Simulation summary

| Compound | Space group | Case | Method | Remark | Result |
|---|---|---|---|---|---|
| tantalum nitride (TaN) | P-6m2, No. 187 | C_i, most stable site, C taken from diamond | RPBE on rescaled r2SCAN geometries | not checked against measurements | solution energy E_sol excluding zero-point energy 5.41 eV |
| (101) surface of α-cristobalite SiO2 with a single-silanol density of 4.9 nm⁻² | - | O atom (in C2H8GaHfO3; bonded to Ga and Hf; accepting an H bond from O) of the adsorbed product of the step Hf-O-H* + GaMe3 → Hf-O-GaMe2* + CH4 (earlier: HfCl4 binds at O-H and loses Cl as HCl, then H2O replaces the grafted group's Cl with OH, releasing HCl (three times)), 0.61 nm⁻² coverage | r2SCAN ΔSCF on r2SCAN+rVV10 geometries | its lab check passed, but had no case like this; the product may have lower forms | O 1s core-level binding energy (CLBE, from the surface's pre-adsorption vacuum level, aligned to one measured peak) 535.75 eV; binding energy offset of the oxygen 1s photoemission peak from the substrate's own peak -2.22 eV; O 1s BE shift from the substrate line (initial-state part only) -1.19 eV; final-state contribution to the O 1s core-level shift relative to the substrate peak -1.03 eV |
| the gas-phase reaction GaI3 → GaI2 + I | - | - | a collision-limit estimate on r2SCAN-D4//PBE0-D3(BJ) | not checked against measurements | upper-limit estimate of log10(k_∞ / s⁻¹) at T = 200 °C -11.2; upper-limit estimate of log10(k_∞ / s⁻¹) at T = 300 °C -6.2; upper-limit estimate of log10(k_∞ / s⁻¹) at T = 400 °C -2.7 |
| bare InP(110) | - | reaction Zn(CH3)2(g) → ZnCH3* + CH3* (dissociative adsorption; ZnCH3 goes to the P atom and CH3 to the In atom) at two bonded surface atoms (bare In and bare P), surface supercell of 1.47 nm² | r2SCAN+rVV10 | - | length of the newly formed Zn-P bond in the product 2.23 Å; length of the newly formed C-In bond in the product 2.17 Å |
| the aqueous cleavage of the Si-N bond of Si(OH)3-NH2 (a cluster model of silicon nitride) by OH⁻ | - | 1 further explicit water, etchant at 1 mol/L, associative path | ωB97M-V/SMD//B3LYP-D4 | this method missed its lab check; in ωB97M-V/SMD it lies below a neighboring minimum, so is no barrier from that side; with so few waters the separated reactants lie too high, so the etchant seems too reactive | free energy of the third activated complex (H transfer) relative to the sum of the individual reactant free energies at 25 °C -9.4 kJ/mol; TS4 Gibbs energy ΔG referenced to the separate reactants at 25 °C (Si–N bond rupture) -11.1 kJ/mol |
| H3PO4-mediated Si–N bond cleavage in the Si(NH2)F2-N(SiH3)2 cluster model of SiN_x in water | - | microsolvated by 3 extra waters, 1 mol/L etchant, associative route | ωB97M-V/C-PCM//B3LYP-D4 | this method missed its lab check; ωB97M-V's Si-N barriers are far below those from measured etch rates | effective activation Gibbs energy at 25 °C (maximum rise above the lowest preceding minimum, reactants included) 40.4 kJ/mol; decadic logarithm of the Eyring–Polanyi rate per bond in s⁻¹ at 25 °C with etchant at 1 mol dm⁻³ 5.7 |
| CH4 adsorbed on the Al-terminated θ-CuAl2(001) surface | - | - | rev-vdW-DF2 | - | C–H bond length in the adsorbate 1.10 Å |
| zinc-blende GaAs | F-43m | Rh on Ga's site | HSE06 | - | most positive thermodynamically stable charge state 1 e |
| the Σ59 (7-13)[11-2] symmetric tilt grain boundary in fcc Ir | - | - | PBEsol + Landauer transport | the same calculation in r2SCAN missed its lab check | AR 0.609 fΩ m²; average probability of electron reflection 55.6 %; Landauer conductance per unit area 0.9128 ×10¹⁵ S/m² |
| one Ir atom on suspended single-layer 1H-WSe2 with a vacancy cluster of one W plus its six nearest-neighbour Se atoms | - | - | r2SCAN+rVV10 | this method missed its lab check; the empty opening is metastable | maximum binding energy over all sites, relative to the free atom (positive = bound) 8.28 eV; energy relative to bulk Ir at its deepest site -0.69 eV; most favourable site energy, adatom on the perfect sheet taken as zero -5.72 eV |
| InGaZnO4 (R3m) with Nb on 11.1% of the Ga sites (1.4×10²¹ cm⁻³) | - | crystal with Ga and Zn in separate layers, periodic array of neutral dopants, at the undoped r2SCAN lattice, site symmetry m, no spin-orbit coupling | r²SCAN | the same calculation in HSE06 missed its lab check; another form is close in energy, and other methods may prefer it | computed E_g(doped) − E_g(undoped), taken between host-like band edges 0.110 eV |
| amorphous InGaZnO4 with a low mass density of 5.53 g cm⁻³ | - | O atom (bonded to 1 In, 1 Ga and 1 Zn; 2.76 Å from the defect) at an O vacancy (charge 0; the missing O was bonded to 2 In, 1 Ga and 1 Zn; nearest metals Ga at 1.4 Å, Zn at 1.6 Å, In at 2.5 Å, In at 2.9 Å and Ga at 3.1 Å) | LAK on r2SCAN geometries | such values missed their lab check; a learned potential made the glass | ¹⁷O QCC (C_Q) 5.27 MHz |